Relaxed structures from a DFT study of these cases:
- an O vacancy with added F near the interface of amorphous ZrO2 on amorphous Al2O3
- an O vacancy near the interface of amorphous ZrO2 on amorphous Al2O3

They can include metastable forms and reference structures, such as a clean host or a free molecule. Learned potentials proposed many of the starting structures, and made any amorphous part.

A periodic cell (Al52FO158Zr40, net moment 1 μB), relaxed in r2SCAN:
251
Lattice="11 0 0 0 11 0 0 0 23.5601" pbc="T T T"
Al 3.307 7.123 0.033
O 0.73 4.514 0.14
Zr 0.069 6.568 0.119
Zr 4.652 2.252 0.429
Zr 1.143 9.471 0.365
O 9.63 3.081 0.504
O 3.746 5.405 0.535
O 7.132 7.271 0.469
O 2.34 0.151 0.568
Zr 8.17 1.753 0.76
O 10.144 8.284 1.042
Zr 8.103 8.913 1.041
Zr 4.514 9.965 1.012
O 1.7 7.546 1.226
O 4.407 7.76 1.38
O 8.634 10.932 1.434
O 7.475 5.004 1.577
O 0.874 1.934 1.662
O 6.349 9.799 1.727
Zr 5.376 5.781 1.859
O 4.37 1.079 1.995
O 5.04 3.673 1.984
O 10.261 5.866 2.107
Zr 0.026 3.809 2.159
O 0.815 9.789 2.387
O 6.999 1.63 2.56
O 3.381 9.869 2.68
Zr 2.114 0.586 2.764
O 1.641 4.296 3.081
Zr 10.695 8.013 3.055
O 8.527 8.937 3.113
Zr 3.018 7.926 3.211
Zr 8.306 5.342 3.39
O 3.976 6.139 3.362
O 6.675 6.707 3.361
Zr 7.438 10.793 3.385
Zr 5.208 2.395 3.595
O 9.514 3.591 3.574
O 1.326 7.019 3.858
O 3.338 1.562 4.139
O 6.969 3.937 4.219
O 9.05 0.691 4.281
O 9.422 6.947 4.395
O 0.993 0.745 4.461
O 6.117 9.629 4.48
Zr 2.659 5.037 4.609
O 4.41 3.927 4.678
Zr 7.476 7.962 4.877
O 10.984 8.942 4.95
Zr 8.38 2.507 5.044
O 3.487 8.435 5.112
O 6.473 1.49 5.154
Zr 10.452 10.797 5.538
O 1.839 3.421 5.661
O 7.521 6.006 5.719
O 8.591 9.534 5.724
Zr 2.349 1.431 5.981
Zr 5.815 4.784 5.97
Zr 10.856 7.155 6.112
O 1.564 5.947 6.169
Zr 4.782 9.485 6.163
O 10.086 2.012 6.297
O 10.166 5.161 6.301
O 4.15 0.462 6.389
O 4.129 5.93 6.436
O 7.695 3.462 6.726
O 6.492 8.353 6.668
O 1.317 10.869 6.774
O 4.86 3.284 7.185
Zr 0.725 4.122 7.211
Zr 5.811 1.475 7.433
O 1.097 8.117 7.46
O 7.835 0.831 7.592
Zr 8.476 5.244 7.561
Zr 7.828 9.719 7.597
O 9.961 10.491 7.616
Zr 2.858 6.93 7.693
O 9.394 7.294 7.694
O 1.585 2.333 7.957
O 6.408 5.339 7.959
O 3.757 8.781 7.959
O 5.848 10.417 7.969
Zr 9.601 1.632 8.269
O 10.011 3.757 8.471
O 1.508 5.466 8.543
Zr 0.775 9.896 8.471
Zr 5.095 4.252 9.016
O 4.063 1.099 9.091
O 6.224 2.473 9.216
O 4.087 6.087 9.418
O 8.386 9.29 9.502
O 0.048 0.78 9.572
O 8.55 5.589 9.596
Zr 4.329 10.082 9.557
O 3.215 3.669 9.773
O 2.21 10.48 9.83
Zr 2.218 1.814 9.877
Zr 9.459 7.447 9.929
O 0.052 8.728 10.034
O 8.944 2.164 10.139
O 5.777 8.52 10.163
O 2.292 7.442 10.263
Zr 2.127 5.343 10.476
Zr 9.575 4.066 10.65
O 0.848 3.721 10.719
O 5.807 10.965 10.786
Zr 5.499 1.917 11.071
O 5.545 4.068 11.065
O 10.606 6.065 11.118
Zr 4.458 7.309 11.087
Zr 7.284 9.636 11.208
Zr 10.175 0.883 11.503
O 3.668 9.158 11.45
O 3.614 1.698 11.613
O 8.433 7.854 11.614
Zr 1.547 8.986 11.559
O 1.231 1.473 11.901
O 8.221 0.332 11.969
O 8.183 4.471 12.169
O 3.198 5.928 12.187
O 6.128 6.562 12.209
O 10.132 2.787 12.292
Al 6.454 4.828 12.295
O 10.902 10.088 12.289
Al 0.843 3.228 12.472
O 6.401 2.071 12.916
Al 10.722 6.323 12.894
O 1.091 7.504 12.964
Al 2.654 1.266 13.085
Al 7.507 7.343 13.115
O 6.9 9.084 13.163
O 0.6 4.833 13.293
O 2.065 10.428 13.407
Al 8.079 1.342 13.527
O 2.149 2.967 13.718
O 9.044 6.337 13.715
O 9.836 0.755 13.841
Al 2.669 6.647 13.763
O 4.153 0.618 13.956
O 3.602 8.168 14.037
Al 8.329 4.527 14.115
O 6.535 4.582 14.056
Al 0.275 10.605 14.056
Al 5.565 1.52 14.405
Al 3.538 9.946 14.404
O 8.651 2.815 14.466
O 6.988 0.464 14.72
O 4.274 5.836 14.655
Al 6.817 9.698 14.82
Al 1.524 4.25 14.921
O 6.722 7.23 14.882
O 0.877 1.118 15.131
Al 10.233 2.069 15.12
Al 4.888 7.485 15.142
O 1.789 6.08 15.203
Al 5.283 4.588 15.303
O 10.806 9.567 15.434
O 5.121 2.809 15.547
O 5.175 9.431 15.45
O 10.893 3.755 15.603
O 8.198 9.095 15.727
O 8.388 5.118 15.947
Al 8.186 7.237 16.011
O 2.928 10.399 15.996
O 9.971 6.94 16.333
O 9.52 1.111 16.436
O 2.554 4.133 16.43
Al 1.804 0.631 16.542
Al 10.176 5.114 16.597
Al 9.258 10.275 16.564
Al 0.011 8.321 16.706
O 4.28 7.27 16.836
Al 2.472 6.081 16.953
O 5.761 4.916 17.052
Al 4.351 10.199 17.139
O 5.192 0.696 17.349
Al 5.386 2.37 17.295
Al 7.526 4.625 17.448
O 1.595 7.773 17.382
O 7.151 2.815 17.463
O 0.714 5.549 17.574
O 7.368 7.102 17.616
F 0.58 10.988 17.581
Al 8.375 1.573 17.661
O 2.506 1.637 17.774
O 7.915 10.893 17.756
O 10.017 9.308 17.859
Al 5.63 7.565 17.952
Al 2.554 3.42 18.05
O 9.608 4.37 18.127
O 5.533 9.283 18.18
O 2.978 10.076 18.416
O 3.182 5.371 18.542
O 4.404 3.201 18.585
Al 4.928 5.005 18.722
Al 2.153 8.609 18.85
Al 6.894 10.127 18.921
O 1.097 3.584 19.122
O 9.045 2.005 19.209
O 7.573 5.041 19.19
Al 10.741 10.392 19.212
Al 0.015 5.081 19.32
O 5.465 6.612 19.39
Al 7.976 6.891 19.434
Al 2.689 0.495 19.483
O 9.73 6.744 19.646
Al 8.763 3.755 19.716
O 7.642 8.744 19.716
O 0.681 8.986 19.751
O 0.896 0.619 19.88
O 3.062 7.902 20.149
O 6.686 0.362 20.248
O 1.057 6.229 20.212
O 2.763 2.054 20.36
Al 0.99 2.323 20.394
O 9.477 10.757 20.439
O 5.353 4.443 20.486
Al 8.255 1.218 20.649
Al 3.995 3.229 20.589
Al 10.979 7.587 20.558
O 10.175 4.161 20.741
O 3.757 10.635 20.77
Al 2.693 6.244 20.887
O 7.784 2.971 20.991
Al 5.742 6.077 21.225
O 7.336 6.878 21.231
Al 5.288 0.265 21.446
O 2.971 4.493 21.354
Al 7.261 8.626 21.438
Al 3.972 8.849 21.372
O 5.059 2.207 21.585
O 5.675 9.331 21.704
Al 6.383 3.437 21.848
O 4.343 6.945 21.925
O 0.475 2.434 22.105
Al 9.594 10.588 22.192
O 0.05 8.095 22.263
O 8.518 0.971 22.424
Al 10.342 3.846 22.556
O 6.373 5.038 22.632
O 1.967 6.347 22.607
O 8.441 9.29 22.564
O 9.432 5.496 22.933
O 3.122 8.926 23.021
O 0.079 10.954 23.04
Al 2.489 4.547 23.106
O 5.132 0.35 23.222
O 2.772 2.769 23.437
Al 1.281 1.532 23.489
O 6.606 2.667 23.484
Al 7.763 5.718 23.493

A periodic cell (Al52FO158Zr40, net moment 1 μB), relaxed in r2SCAN:
251
Lattice="11 0 0 0 11 0 0 0 23.5601" pbc="T T T"
Al 3.216 7.11 0.113
O 0.671 4.482 0.159
Zr 10.977 6.519 0.219
Zr 4.595 2.226 0.422
Zr 1.069 9.444 0.405
O 9.581 3.078 0.536
O 7.06 7.267 0.464
O 2.276 0.124 0.582
O 3.671 5.39 0.561
Zr 8.107 1.766 0.837
Zr 4.458 9.962 1.049
O 10.063 8.271 1.091
Zr 8.014 8.915 1.088
O 1.635 7.518 1.284
O 4.348 7.747 1.421
O 8.594 10.917 1.411
O 7.395 4.992 1.578
O 0.826 1.916 1.667
O 6.287 9.818 1.772
Zr 5.311 5.768 1.881
O 4.317 1.046 1.987
O 4.97 3.649 1.998
O 10.175 5.83 2.13
Zr 10.982 3.769 2.177
O 0.745 9.789 2.411
O 6.933 1.59 2.581
O 3.314 9.848 2.718
Zr 2.077 0.583 2.771
O 1.597 4.312 3.073
Zr 10.611 8.046 3.088
O 8.47 8.929 3.135
Zr 2.949 7.913 3.272
Zr 8.259 5.325 3.391
O 3.916 6.125 3.383
O 6.624 6.694 3.367
Zr 7.4 10.773 3.503
Zr 5.177 2.371 3.591
O 9.467 3.585 3.578
O 1.222 7.046 3.93
O 3.296 1.583 4.115
O 9.083 0.735 4.172
O 6.918 3.9 4.213
O 9.363 6.94 4.402
O 0.983 0.742 4.471
O 6.02 9.531 4.46
Zr 2.644 4.978 4.618
O 4.389 3.892 4.706
Zr 7.435 7.928 4.877
Zr 8.345 2.488 5.025
O 10.876 8.957 4.98
O 6.508 1.386 5.112
O 3.407 8.377 5.17
Zr 10.404 10.842 5.517
O 1.795 3.385 5.641
O 8.428 9.705 5.62
O 7.496 5.958 5.7
Zr 2.356 1.405 5.988
Zr 5.798 4.747 5.999
Zr 10.891 7.14 6.074
O 1.593 5.911 6.176
Zr 4.763 9.44 6.161
O 4.171 0.411 6.274
O 10.031 1.95 6.273
O 10.183 5.167 6.29
O 4.151 5.91 6.45
O 7.702 3.442 6.716
O 6.5 8.299 6.67
O 1.32 10.855 6.77
O 4.858 3.239 7.2
Zr 0.737 4.122 7.219
Zr 5.76 1.408 7.472
Zr 8.48 5.24 7.531
O 1.09 8.085 7.458
O 9.355 7.339 7.619
Zr 7.819 9.689 7.571
O 9.94 10.452 7.567
O 7.791 0.802 7.655
Zr 2.869 6.907 7.699
O 1.582 2.328 7.915
O 5.829 10.351 7.93
O 6.419 5.28 7.988
O 3.751 8.752 7.978
Zr 9.564 1.606 8.255
O 10.01 3.731 8.414
Zr 0.772 9.882 8.454
O 1.537 5.45 8.554
O 3.972 1 8.845
Zr 5.1 4.187 9.053
O 6.169 2.393 9.261
O 4.106 6.053 9.418
O 0.026 0.742 9.516
O 8.428 9.3 9.481
O 8.627 5.6 9.554
Zr 4.328 10.068 9.553
Zr 2.274 1.791 9.789
O 3.218 3.658 9.799
O 2.21 10.433 9.844
Zr 9.502 7.462 9.89
O 0.083 8.735 10.045
O 8.954 2.181 10.117
O 5.818 8.527 10.13
O 2.307 7.435 10.242
Zr 2.121 5.369 10.505
O 0.839 3.717 10.626
Zr 9.648 4.061 10.592
O 5.849 10.973 10.688
Zr 4.526 7.278 11.044
O 5.62 4.05 11.089
O 10.719 6.084 11.062
Zr 5.691 1.9 11.222
Zr 7.315 9.637 11.167
Zr 10.213 0.864 11.465
O 3.757 1.598 11.457
O 3.71 9.117 11.462
O 8.511 7.857 11.576
Zr 1.596 8.973 11.558
O 1.331 1.454 11.754
O 8.232 0.378 11.908
O 8.303 4.478 12.105
O 6.228 6.596 12.137
Al 6.591 4.871 12.236
O 3.277 5.978 12.193
O 10.203 2.752 12.252
O 10.98 10.117 12.293
Al 0.911 3.183 12.358
Al 10.828 6.304 12.841
Al 2.794 1.252 12.93
O 6.481 2.126 13.042
O 1.175 7.486 13.016
Al 7.603 7.349 13.095
O 7.021 9.09 13.126
O 0.732 4.807 13.183
O 2.129 10.524 13.439
Al 8.134 1.375 13.502
O 2.233 2.908 13.549
O 9.175 6.335 13.663
O 9.871 0.792 13.82
Al 2.796 6.66 13.804
O 4.258 0.683 13.895
O 6.725 4.788 13.992
Al 8.481 4.589 14.103
Al 0.344 10.703 14.051
O 3.528 8.281 14.197
O 8.68 2.861 14.449
Al 3.575 10.074 14.483
O 7.167 0.415 14.646
Al 5.658 1.496 14.642
O 4.436 6.022 14.588
Al 1.567 4.091 14.828
Al 6.945 9.68 14.791
O 6.817 7.377 14.901
O 0.864 1.198 15.113
Al 10.241 2.14 15.088
Al 5.477 4.807 15.208
O 2.01 5.831 15.235
Al 4.93 7.653 15.19
O 5.179 3.102 15.363
O 5.265 9.545 15.414
O 10.83 9.665 15.385
O 10.856 3.855 15.465
O 8.27 9.18 15.853
O 8.453 5.248 15.956
Al 8.225 7.326 16.096
O 3.099 10.757 16.091
Al 2.193 1.326 16.238
O 2.4 3.187 16.177
O 10.003 7.095 16.392
O 5.49 1.031 16.459
O 9.612 1.241 16.493
Al 9.329 10.447 16.544
Al 10.252 5.197 16.59
Al 0.058 8.486 16.664
O 4.365 7.398 16.85
O 5.861 4.919 17.031
Al 2.258 6.242 16.974
Al 4.673 10.592 17.024
Al 5.494 2.666 17.101
O 1.59 7.883 17.359
O 7.248 2.895 17.46
Al 7.658 4.68 17.48
O 0.727 5.468 17.52
Al 8.465 1.675 17.729
O 7.359 7.185 17.679
O 10.366 9.729 17.818
O 7.999 10.989 17.835
O 2.348 1.548 17.954
Al 2.513 3.406 17.961
Al 5.625 7.715 17.996
O 9.569 4.39 18.103
O 3.18 5.228 18.105
O 5.625 9.479 18.128
O 4.393 3.188 18.468
F 2.387 9.969 18.542
O 4.335 0.505 18.607
Al 4.902 5.032 18.611
Al 1.861 8.405 19.019
Al 7.001 10.192 19.003
O 1.155 3.563 19.161
Al 0.112 5.047 19.199
O 7.555 5.082 19.229
O 9.053 2.081 19.313
O 5.347 6.648 19.358
Al 10.669 10.398 19.446
Al 2.719 0.514 19.471
Al 7.932 6.897 19.471
O 9.661 6.742 19.682
O 0.832 0.632 19.809
Al 8.782 3.849 19.778
O 7.651 8.766 19.768
O 0.478 8.922 19.949
O 1.097 6.317 20.098
O 3.026 7.902 20.174
O 6.683 0.397 20.315
Al 0.973 2.308 20.408
O 5.273 4.454 20.407
O 2.724 2.008 20.489
Al 3.943 3.22 20.569
O 9.382 10.803 20.558
Al 8.223 1.3 20.732
O 10.237 4.235 20.741
Al 10.847 7.476 20.689
O 3.645 10.55 20.816
Al 2.643 6.291 21.021
O 7.813 3.069 21.085
Al 5.652 6.066 21.191
O 7.237 6.882 21.228
O 2.924 4.516 21.348
Al 5.202 0.256 21.42
Al 3.908 8.836 21.427
Al 7.2 8.619 21.483
O 5.034 2.22 21.573
O 5.616 9.32 21.695
Al 6.341 3.435 21.873
O 4.262 6.929 21.951
O 0.394 2.398 22.111
Al 9.473 10.625 22.317
O 10.956 8.001 22.364
O 8.43 1.018 22.497
Al 10.285 3.831 22.562
O 6.275 5.04 22.616
O 8.367 9.284 22.61
O 1.878 6.328 22.655
O 9.352 5.472 22.947
Al 2.429 4.521 23.122
O 3.046 8.889 23.068
O 0.017 10.926 23.064
O 5.034 0.328 23.203
O 2.713 2.751 23.436
Al 1.222 1.505 23.491
O 6.542 2.669 23.514
Al 7.674 5.708 23.492

A periodic cell (Al52FO158Zr40, charge +1), relaxed in r2SCAN:
251
Lattice="11 0 0 0 11 0 0 0 23.5601" pbc="T T T"
O 0.665 4.492 0.162
Zr 10.957 6.529 0.201
Al 3.178 7.112 0.171
Zr 4.599 2.246 0.426
Zr 1.047 9.45 0.419
O 7.033 7.247 0.486
O 2.267 0.122 0.588
O 9.569 3.09 0.574
O 3.664 5.399 0.574
Zr 8.107 1.763 0.855
O 10.04 8.273 1.074
Zr 7.983 8.91 1.091
Zr 4.433 9.985 1.064
O 1.603 7.515 1.296
O 4.331 7.761 1.449
O 8.599 10.904 1.377
O 7.391 4.98 1.589
O 0.826 1.927 1.671
O 6.269 9.835 1.765
Zr 5.314 5.786 1.896
O 4.319 1.045 1.973
O 4.971 3.649 1.998
O 10.163 5.837 2.114
Zr 10.983 3.781 2.192
O 0.716 9.8 2.412
O 6.929 1.578 2.579
O 3.291 9.856 2.735
Zr 2.062 0.594 2.78
O 1.603 4.323 3.076
Zr 10.599 8.047 3.078
O 8.453 8.928 3.13
Zr 2.945 7.921 3.31
Zr 8.255 5.321 3.403
O 3.913 6.13 3.396
O 6.616 6.692 3.373
Zr 7.395 10.768 3.527
Zr 5.182 2.367 3.592
O 9.476 3.598 3.598
O 1.207 7.061 3.943
O 3.301 1.578 4.112
O 9.087 0.741 4.156
O 6.917 3.89 4.214
O 9.358 6.94 4.397
O 0.979 0.755 4.475
O 6.005 9.518 4.459
Zr 2.655 4.967 4.627
O 4.394 3.88 4.711
Zr 7.431 7.924 4.88
Zr 8.35 2.486 5.029
O 10.857 8.959 4.974
O 6.515 1.372 5.106
O 3.399 8.367 5.204
Zr 10.402 10.846 5.508
O 1.797 3.378 5.646
O 8.406 9.729 5.603
O 7.499 5.95 5.694
Zr 2.363 1.403 5.993
Zr 5.803 4.738 6.003
Zr 10.901 7.138 6.061
O 1.598 5.905 6.172
Zr 4.768 9.441 6.174
O 4.179 0.412 6.278
O 10.028 1.947 6.274
O 10.187 5.169 6.294
O 4.154 5.901 6.446
O 7.698 3.438 6.718
O 6.506 8.296 6.674
O 1.327 10.85 6.762
O 4.858 3.237 7.209
Zr 0.738 4.121 7.221
Zr 5.764 1.408 7.479
Zr 8.483 5.237 7.53
O 1.092 8.08 7.452
O 9.349 7.342 7.614
Zr 7.826 9.69 7.565
O 9.942 10.449 7.553
O 7.793 0.801 7.662
Zr 2.877 6.905 7.686
O 1.58 2.32 7.92
O 5.834 10.347 7.933
O 6.422 5.279 7.989
O 3.757 8.748 7.988
Zr 9.566 1.604 8.257
O 10.01 3.727 8.415
Zr 0.771 9.88 8.443
O 1.549 5.448 8.55
O 3.978 0.998 8.849
Zr 5.106 4.188 9.059
O 6.175 2.394 9.265
O 4.109 6.051 9.419
O 0.016 0.731 9.52
O 8.447 9.312 9.476
O 8.631 5.594 9.553
Zr 4.33 10.067 9.556
Zr 2.278 1.786 9.787
O 3.224 3.647 9.81
O 2.209 10.431 9.84
Zr 9.512 7.456 9.872
O 0.093 8.726 10.035
O 8.956 2.18 10.124
O 5.827 8.522 10.141
O 2.317 7.429 10.262
Zr 2.126 5.36 10.501
O 0.834 3.715 10.624
Zr 9.645 4.061 10.594
O 5.861 10.971 10.68
Zr 4.522 7.279 11.047
O 5.622 4.041 11.1
O 10.721 6.081 11.059
Zr 7.329 9.638 11.148
Zr 5.701 1.895 11.222
Zr 10.203 0.868 11.465
O 3.771 1.571 11.47
Zr 1.591 8.974 11.542
O 3.714 9.124 11.465
O 8.512 7.845 11.552
O 1.327 1.454 11.754
O 8.221 0.393 11.933
O 8.293 4.471 12.115
O 3.293 5.949 12.19
O 6.225 6.595 12.159
O 10.204 2.749 12.267
Al 6.579 4.869 12.25
O 10.957 10.111 12.289
Al 0.911 3.187 12.354
Al 10.835 6.303 12.836
Al 2.779 1.255 12.924
O 1.185 7.481 13.015
O 6.458 2.097 13.07
Al 7.627 7.345 13.073
O 7.07 9.097 13.114
O 0.738 4.807 13.187
O 2.122 10.492 13.386
Al 8.128 1.376 13.531
O 2.244 2.915 13.536
O 9.179 6.33 13.658
Al 2.791 6.627 13.785
O 4.218 0.681 13.947
O 9.862 0.775 13.851
O 6.717 4.745 14.008
Al 0.338 10.685 14.037
Al 8.48 4.579 14.092
O 3.573 8.23 14.148
Al 3.546 10.017 14.391
O 8.694 2.857 14.466
Al 5.641 1.479 14.646
O 4.437 5.961 14.62
O 7.145 0.435 14.722
Al 1.582 4.079 14.826
Al 6.997 9.678 14.761
O 6.839 7.365 14.879
O 0.91 1.172 15.091
Al 10.27 2.133 15.087
Al 4.971 7.594 15.145
Al 5.483 4.747 15.232
O 2.015 5.825 15.233
O 5.303 9.521 15.324
O 5.219 3.03 15.432
O 10.847 9.66 15.39
O 10.881 3.844 15.476
O 8.292 9.179 15.841
O 8.462 5.245 15.958
O 3.079 10.628 16.046
Al 8.237 7.321 16.082
Al 2.254 1.276 16.214
O 2.427 3.145 16.157
O 10.014 7.096 16.376
O 9.672 1.238 16.506
Al 9.363 10.443 16.527
Al 10.266 5.206 16.572
O 5.365 0.959 16.686
Al 0.076 8.476 16.666
O 4.403 7.472 16.822
Al 4.687 10.382 16.808
O 5.876 4.893 17.047
Al 2.273 6.253 16.963
Al 5.517 2.628 17.168
O 1.633 7.919 17.359
O 7.277 2.875 17.473
Al 7.673 4.67 17.479
O 0.735 5.523 17.499
Al 8.519 1.677 17.729
O 7.36 7.212 17.664
O 10.37 9.71 17.819
O 8.025 10.997 17.807
O 2.541 1.492 17.923
Al 2.577 3.372 17.927
O 3.221 5.204 18.043
Al 5.641 7.75 18.002
O 9.6 4.408 18.104
O 5.556 9.546 18.125
O 4.419 3.15 18.527
F 2.519 10.054 18.526
Al 4.921 5.033 18.624
Al 1.936 8.497 18.993
Al 6.985 10.245 18.962
O 1.192 3.567 19.062
Al 0.164 5.049 19.151
O 7.579 5.093 19.226
O 9.103 2.096 19.312
O 5.357 6.661 19.34
Al 10.637 10.405 19.437
Al 2.503 0.635 19.482
Al 7.925 6.922 19.461
O 0.705 0.757 19.7
O 9.648 6.789 19.698
O 7.6 8.803 19.719
Al 8.822 3.868 19.769
O 0.543 8.972 19.934
O 4.193 0.069 20.047
O 1.08 6.296 20.116
O 3.043 7.863 20.145
O 6.764 0.481 20.266
Al 0.831 2.45 20.412
O 5.253 4.477 20.41
O 2.604 2.072 20.536
Al 3.906 3.227 20.591
O 9.388 10.785 20.586
Al 8.297 1.33 20.735
O 10.347 4.13 20.707
Al 10.873 7.513 20.662
Al 2.622 6.283 21.027
O 3.164 10.428 20.956
O 7.861 3.105 21.091
Al 5.654 6.074 21.191
O 7.208 6.934 21.207
Al 5.347 0.36 21.415
O 2.91 4.529 21.365
Al 7.147 8.669 21.43
Al 3.888 8.742 21.471
O 5.044 2.26 21.573
O 5.544 9.408 21.556
Al 6.37 3.453 21.869
O 4.271 6.942 21.96
O 0.354 2.378 22.155
O 10.942 8.017 22.344
Al 9.442 10.613 22.352
O 8.431 1.036 22.497
Al 10.277 3.817 22.601
O 6.294 5.053 22.602
O 8.28 9.305 22.601
O 1.874 6.346 22.665
O 9.341 5.452 22.912
Al 2.423 4.529 23.142
O 3.039 8.876 23.093
O 0.002 10.913 23.069
O 5.007 0.33 23.162
O 2.715 2.758 23.439
Al 1.225 1.506 23.5
O 6.55 2.668 23.503
Al 7.677 5.696 23.514
